DFT results

When the Ar interstitial (Ar$_\text{i}$) in γ-InSe (space group R3m) is calculated with r2SCAN+rVV10, the Bader charge of the Ar atom in charge state 0 is -0.07 e.